Simulation summary

At the HSE06 hybrid DFT level, iron incorporated on the chromium sublattice in KCr₄O₈ (space group I4/m) (12.5% Fe-doped) (remark: doubtful: the run may have ended in a false, metastable or unconverged electronic or spin state) shows a total spin moment per cell of 18 Bohr magnetons and a highest spin moment of any atom of 2.408 Bohr magnetons.